Computed values

At the binary-encounter-Bethe (BEB) theory on G0W0 levels//ωB97X-D3(BJ) level, gaseous GaMe(NHtBu) (name: (tert-butylamido)(methyl)gallium) (remark: not checked against measurements) shows a total electron-impact ionization cross section at 50 eV of 20.2 Å², a total electron-impact ionization cross section at 70 eV of 21.2 Å², a total electron-impact ionization cross section at 100 eV of 20.5 Å², a total electron-impact ionization cross section at 200 eV of 16.4 Å², a total electron-impact ionization cross section at 500 eV of 9.79 Å² and a total electron-impact ionization cross section at 1000 eV of 6.02 Å².
According to DD-RSH-CAM, a Cl interstitial defect in Dy$_2$O$_3$ [Ia-3] (remark: this charge state isn't settled) has a distance from the Cl atom to its nearest neighbour, O (charge +3) of 1.56 Å and a distance from the Cl atom to its nearest neighbour, O (charge +2) of 1.64 Å.
According to PBEsol on HSE06 geometries, a complex of a Sr-on-Zr substitution and a Cl-on-O substitution in monoclinic ZrO$_2$ [P2$_1$/c] (charge -2, spin 1/2, on the O site with 3 Zr at a mean 2.09 Å, about C1 symmetry) has a net spin on all the Cl atoms of 0.01 electrons, a net spin on all the O atoms of 0.30 electrons, a net spin on all the Sr atoms of 0.00 electrons and a net spin on all the Zr atoms of 0.69 electrons.
At the r²SCAN+rVV10 level, the etch step (*Ge)2GeBr2 + HBr(g) → (*Ge)GeBr3 + *GeH (HBr breaking the Ge-Ge back bond; once the site has reacted with 1 HBr) on (100) germanium with a 2×1 dimer reconstruction and every dimer atom singly H-terminated (1.28 nm² cell) (remark: its k-points omit Γ, so the gap may be too wide) shows a highest occupied level of the slab (before the step, relative to vacuum) of -5.23 eV, a lowest unoccupied level of the slab (before the step, relative to vacuum) of -3.74 eV, a highest occupied level of the slab (after the step, with any gaseous product gone, relative to vacuum) of -5.46 eV and a lowest unoccupied level of the slab (after the step, with any gaseous product gone, relative to vacuum) of -4.12 eV.
According to r²SCAN+rVV10, polar orthorhombic (Pca21) Hf0.5Zr0.5O2 with Sr on 3.12% of the cation sites and W on 3.12% of the cation sites (stress-free, one quasi-random Hf15Zr15SrWO64 cell) has an effective coordination number of Sr of 6.8, a mean bond length of Sr of 2.381 Å, an effective coordination number of Hf of 6.7, a mean bond length of Hf of 2.132 Å, an effective coordination number of Zr of 6.6 and a mean bond length of Zr of 2.142 Å.
According to transition-state theory on ωB97M-V//r²SCAN+rVV10, the etch step (*O)SiF3 + CF3(g) → *OCF3 + SiF3(g) (CF3• breaking the last Si-O back bond, from the O side; once the site has reacted with 1 HF) on amorphous SiO2 with 4.1 F per nm² (at a site where one Si atom starts bonded to F at 1.56, F at 1.56, F at 1.57, O at 1.60 Å, 1.45 nm² cell) (remark: r2SCAN+rVV10 missed its lab check on barriers; one patch of a glass that a learned potential made; one site of one small amorphous model; semilocal DFT tends to lower or remove radicals' barriers; the surface is metastable, as it has a lower form) has a log10 of the rate of crossing the barrier in s⁻¹ (from the gas at 1 Torr, per free site, 25 °C) of -41.0, a log10 of the rate of crossing the barrier in s⁻¹ (from the gas at 1 Torr, per free site, 250 °C) of -22.7, a log10 of the rate of crossing the barrier in s⁻¹ (from the gas at 1 Torr, per free site, 600 °C) of -12.8, a log10 of the rate constant of crossing the barrier in s⁻¹ (from the adsorbed state, 25 °C) of -32.6 and a log10 of the rate constant of crossing the barrier in s⁻¹ (from the adsorbed state, 250 °C) of -13.6.
According to r²SCAN, a Si dangling bond (backed by three Si) near the interface of HfSiO4 on Si(001) (0.5 Å into the Si from interface 2, the lower (001) face of Si against HfSiO4, total charge 0, reaction: Si• + HCl → Si-Cl + H) (remark: one path at one site in one model; a route with other bond changes is lower; the released atom ends up bonded, not free; only H's modes are counted; not checked against measurements) has a zero-point correction to the forward barrier (with hydrogen) of -0.124 eV, a zero-point correction to the forward barrier (with deuterium) of -0.088 eV, a zero-point correction to the reverse barrier (with hydrogen) of -0.142 eV, a zero-point correction to the reverse barrier (with deuterium) of -0.100 eV, a zero-point correction to the reaction energy (with hydrogen) of 0.018 eV and a zero-point correction to the reaction energy (with deuterium) of 0.012 eV.
At the harmonic transition-state theory on optB88-vdW//rev-vdW-DF2 level, the reaction WO2F2* → WO2F* + F* on Si-terminated tetragonal WSi2(112) precovered with 4.8 O per nm² (1.24 nm² cell) (remark: the same calculation in rev-vdW-DF2 missed its lab check on clean surfaces' barriers; the surface itself rearranges; the barrier may be too high, as the path starts above the reactants' lowest state; the saddle has no imaginary mode on a rigid slab) shows a log10 of the forward rate constant in s⁻¹ (200 °C) of 8.3, a log10 of the forward rate constant in s⁻¹ (300 °C) of 9.0, a log10 of the forward rate constant in s⁻¹ (400 °C) of 9.6 and a log10 of the backward rate constant in s⁻¹ (300 °C, per site at unit coverages) of 4.0.
According to r²SCAN+rVV10, a C atom (bonded to O and W; one of 5 alike) of intact adsorbed W(CO)6 on bare monoclinic HfO2(-111) (coverage 0.76 per nm²) has a bond length C-O of 1.14 Å, a bond length C-W of 2.10 Å and a height above the adsorbate-free surface's top heavy atom of 4.1 Å.
At the transition-state theory on r²SCAN+rVV10 level, the reaction Sn-O + NH3 → Sn-NH2 + H-O of one molecule with one Sn-O bond in amorphous SnO$_2$ network (at one 2.06 Å bond picked as typical, with the attacked Sn bonded to 5 O, and the leaving O to 3 Sn at angles of 119° and 131° to the bond) (remark: not checked against measurements; a learned potential made the glass; other bonds change too; may be several orders of magnitude too high; the search is unsure in glasses with a metal; no tunnelling or back reaction) shows a log10 of the rate constant in s⁻¹ (once the molecule is beside the bond, 25 °C) of 2.8 and a log10 of the rate per bond in s⁻¹ (in equilibrium with the gas at 1 bar, 25 °C) of -40.7.
According to r²SCAN, Sr on La's site next to Sr on La's site in rhombohedral LaAlO3 [R-3c] (charge 0) has a Bader charge of O (one atom 1.8 Å from the defect's centre) of -1.59 e, a Bader charge of O (one atom 1.9 Å from the defect's centre) of -0.89 e, a Bader charge of O (one atom 2.0 Å from the defect's centre) of -1.57 e, a Bader charge of O (one atom 2.6 Å from the defect's centre) of -0.83 e, a Bader charge of Al (one atom 2.8 Å from the defect's centre) of 2.51 e and a Bader charge of O (one atom 3.1 Å from the defect's centre) of -1.57 e.
According to LAK on r²SCAN geometries, an O atom (bonded to 1 In, 1 Ga and 1 Zn; 2.95 Å from the defect) at interstitial H (charge +1; as a hydroxyl; nearest metals Ga at 2.4 Å, Ga at 2.5 Å, Zn at 2.9 Å, In at 3.1 Å and Ga at 3.2 Å) in amorphous indium gallium zinc oxide with an atomic ratio of In:Ga:Zn = 1:2:1 (remark: such values missed their lab check; a learned potential made the glass; the sign means little, as η is near 1) has a quadrupole coupling C_Q of ¹⁷O of 4.69 MHz.
At the r²SCAN on r²SCAN+rVV10 geometries level, a surface Si atom (bonded to 3 C, and to Cl of the adsorbate; 0.1 Å below the adsorbate-free surface's top heavy atom; one of 2 alike) beside reacted SiH2Cl2 (split into ClH2Si (on C and Si) and Cl (on Si)) on clean 4H-SiC(11-20) surface (coverage 0.93 per nm²) (remark: other products may be lower) shows a Bader charge of Si (ground state) of 2.72 e, a Bader charge of Si (with the core hole, counting its charge) of 1.91 e and a range of the initial-state Si 2p3/2 shifts over the like atoms (highest less lowest) of 0.15 eV.
At the HSE06 (partly with r²SCAN force constants) + T-matrix level, a Rh-on-Ga substitution in GaN (charge +2) (remark: not checked against measurements; the defect's scattering is probably a little low; a charged defect's resonance can depend on the cell's size; from a small supercell, whose images affect the defect strongly) shows a lowest resonant phonon-scattering frequency (sharp or broad, from the scattering phase shifts) of 3.6 THz.
At the HSE06-D3(BJ) on r²SCAN+rVV10 geometries level, a parallel bilayer of GaSe-type InS on ZrSe2 in AbC CaaC stacking (sites lettered from the bottom, anions in capitals, strained to a common lattice) (remark: not checked against measurements) shows an electrostatic potential step (vacuum above minus below) of 65.2 mV.
According to r²SCAN with HSE06 band edges, W on Sn's site in Zn2SnO4 [P4122] (remark: a further charge may be stable) has a highest stable charge of 2 e and a lowest stable charge of 0.00 e.